First-principles data

* low-cristobalite SiO$_2$(101) (single-silanol coverage: 4.9 nm⁻²), band of the bend of OH bonded to Si (the lower in wavenumber of 2 such; one mode per cell) at the reacting site after the step O-Ru(C5H5)* + H2O + H2O → O-Ru(OH)* + CpH + H2O (earlier: RuCp2 binds at O-H and loses Cp as CpH), 1.6 nm² cell: r2SCAN+rVV10 (remark: the product may have lower forms) share of the assigned vibration in the band 73 %